Simulation summary

KTl3In2Cl6 in C2/m, #12 by HSE06 hybrid DFT → computed minimum direct band gap 2.86 eV, bandgap calculated with spin–orbit coupling (SOC) 2.73 eV, computed lowest direct energy gap with spin–orbit effects 2.73 eV